{"formula": "α-quartz GeO2", "sg": "P3121", "case": "vacancy of Ge, net spin 0 μB at charge -2 and 1 μB at charge -3, in a metastable form at charge -2", "xc": "DFT-HSE06", "remark": "a lower electronic state was found; one charge is never the lowest (negative U); an unsure charge correction; one vibration describes it poorly; from an extrapolated curve; such values missed their lab check", "Huang Rhys factor (charge -3, from the geometry of charge -2)": 170}
{"formula": "Ge(001)-(2×1) with no spectator adsorbates around the reaction site", "case": "reaction SiH3* → SiH2* + H* (decomposition of an adsorbed fragment; the group's H moves to a surface Ge atom that is three or more bonds from its site, and its Si atom bonds to a surface Ge atom that is two bonds from its site) at the two atoms of one dimer (Ge-SiH3 and Sn-H), slab model with a 2.56 nm² lateral cell", "xc": "r²SCAN+rVV10", "remark": "a bare dimer is flat rather than buckled in some state; a structure isn't fully relaxed", "zero-point correction to the activation barrier [eV]": -0.11}